DFT results

Ti8Zn [I4/mmm], (001) surface, 3.9 Å film; BEEF-vdW (remark: doubtful: it includes the strain energy of another functional's geometry); surface energy per unit area 1.63 J m⁻²
Ta3Fe8Sn [R3m]; DFT-r2SCAN (remark: doubtful: it includes the strain energy of another functional's geometry); ΔHf -0.02 eV/atom
Hf2Zr2CN3 [R-3m]; DFT-r2SCAN; D(E) averaged from about 0.4 eV below to about 0.4 eV above EF 0.279 states/eV per atom
CdZn6O7 [Imm2], V_O^{0} defect (site 2 of 4), 28-atom cell, from the pure elements; DFT-HSE06; formation energy 4.08 eV
In3Ga3S2Se4 [P3m1], Cl_Se defect (site 1 of 4), 1 in 12; DFT (LDA) (remark: doubtful); cell spin magnetic moment 0.336 Bohr magnetons; largest on-site spin moment 0.016 Bohr magnetons
hafnium disulphide [C2/m]; r²SCAN+D3(BJ); cell volume per atom 22.6 Å³ per atom
ordered Zn0.75Cd0.25S0.25Se0.25Te0.5 [Amm2]; Stillinger-Weber (force field); cell volume per atom 26.1 Å³ per atom
BaAg2SiSe2Te2 [C2], (100) surface, 3.7 Å film; DFT-HSE06; calculated lowest direct band-gap energy E_dir 2.644 eV
FePd3Pt [Cm]; DFT-r2SCAN; mean separation ⟨d⟩ between platinum and its 12 closest neighbors 2.743 angstrom; mean separation ⟨d⟩ between palladium and its 12 closest neighbors 2.746 angstrom
Mo6CoAg [Pm-3], Pt_Ag defect, 1 in 4; DFT-HSE06 (remark: doubtful); cell spin magnetic moment 12.19 Bohr magnetons
ordered Cd0.8Hg0.2S0.4Te0.4Se0.2 [Cm]; DFT-r2SCAN; electron effective mass 0.08 m_0
SrRh2B2N [I4/mmm], neutral B-on-N antisite, 30-atom cell, from the pure elements; DFT-HSE06 (remark: doubtful: it includes the strain energy of another functional's geometry); formation energy 3.11 eV
TaW3S2Se6 [Pm], As substituting for Se (site 5 of 6), 1 in 12; HSE06+D3(BJ); D(E) averaged from about 0.4 eV below to about 0.4 eV above EF 0.279 states/eV per atom
NaBa2O6At [Fm-3m]; PET-MAD-S 1.6+D3(BJ) (machine-learned potential); polycrystalline shear modulus in the Voigt-Reuss-Hill approximation 56.89 GPa; Hill-averaged Young's modulus 139.7 GPa; stiffness matrix element C11 171.9 GPa; stiffness matrix element C12 42.39 GPa; stiffness matrix element C44 52.18 GPa; Voigt-Reuss-Hill Poisson ratio ν_VRH 0.228
Mo3VS2Se6 [Pm]; PBEsol+DMFT; max. long-lived d moment (PM state) 0.360 Bohr magnetons; largest instantaneous d-electron local moment 1.839 Bohr magnetons; quasiparticle mass enhancement factor m*/mb 1.267
Sc4HfTiNb2Ge4 [I-42m]; DFT-PBEsol; ΔHf -0.71 eV/atom
Ta5WTiC7 [R3m]; DFT-PBEsol; ΔHf -0.61 eV/atom
Zn2CrAl3O8 [R-3m], Al_Zn^{0} defect, 28-atom cell, from the pure elements; SCAN+rVV10 (remark: doubtful: it includes the strain energy of another functional's geometry); formation energy -0.71 eV
Cr4InAlC2 [P-6m2]; DFT-PBEsol; cell parameter a 2.873 angstrom; c-axis lattice parameter 12.84 angstrom; ρ_calc 6.766 g/cc; average nearest-neighbor distance ⟨dNN⟩ 2.148 angstrom; shortest interatomic distance d_min 1.947 angstrom
Ba7Al13 [P-3m1], In_Al defect (11-fold site), 1 in 26; DFT-HSE06; D(E) averaged from about 0.4 eV below to about 0.4 eV above EF 0.378 states/eV per atom
TiTa3V8 [P3m1]; DFT-r2SCAN; D(E) averaged from about 0.4 eV below to about 0.4 eV above EF 1.218 states/eV per atom
HfPdGe [Cmc2_1]; N12; D(E) averaged from about 0.4 eV below to about 0.4 eV above EF 0.266 states/eV per atom
Cd2SnSiP4 [I-4], (100) surface, 5.8 Å film; DFT (LDA); calculated electronic band gap 0.87 eV
TiPd14Sn [P4/mmm], neutral Pd vacancy (site 5 of 5), 32-atom cell; DFT-PBEsol; D(E) averaged from about 0.4 eV below to about 0.4 eV above EF 0.987 states/eV per atom
Ca2GaSi [Amm2]; DFT-PBEsol; cell volume per atom 24.5 Å³ per atom
Sc2Zn3Al [P63/mmc]; DFT-r2SCAN; D(E) averaged from about 0.4 eV below to about 0.4 eV above EF 0.698 states/eV per atom
Au5Sn [R32], Pb substituting for Sn, 1 in 4; r²SCAN+rVV10; D(E) averaged from about 0.4 eV below to about 0.4 eV above EF 0.254 states/eV per atom
Cu2Al3 [P-3m1], Ge substituting for Al (6-fold site), 1 in 18; TM (remark: doubtful: it includes the strain energy of another functional's geometry); ΔE_sub 0.76 eV
ZnN6 [P1], neutral Cl interstitial, 28-atom cell; DFT-HSE06; calculated largest gap near EF 3.574 eV; calculated electronic gap between occupied and empty levels 0.943 eV; cell spin magnetic moment 1 Bohr magnetons; largest on-site spin moment 0.252 Bohr magnetons
ScFe2Pt9 [P4/mmm]; PET-OMat-S (machine-learned potential) (remark: not the ground state); polycrystalline shear modulus in the Voigt-Reuss-Hill approximation 81.70 GPa; Hill-averaged Young's modulus 215.4 GPa; stiffness matrix element C11 270.0 GPa; stiffness matrix element C12 162.0 GPa; stiffness matrix element C13 161.3 GPa; stiffness matrix element C33 267.3 GPa
ordered Al0.5Ga0.5P0.5Sb0.5 [Pm]; DFT-r2SCAN; mean separation ⟨d⟩ between gallium and its 4 closest neighbors 2.518 angstrom; mean separation ⟨d⟩ between aluminum and its 4 closest neighbors 2.522 angstrom
La3Co3Sb [P6_3/m]; SevenNet-0 (machine-learned potential) (remark: without LO-TO splitting); ω_max(Γ) 251 cm^-1